First-principles data

r2SCAN+D3(BJ) run on rhombohedral CaCdRuZn3 in R3m, no. 160 (remark: doubtful: the cell and its end members may not have kept one structure) finished: Ca2RuZn3–Cd2RuZn3 mixing energy (R-3m endmembers as reference) = -75.14 meV per atom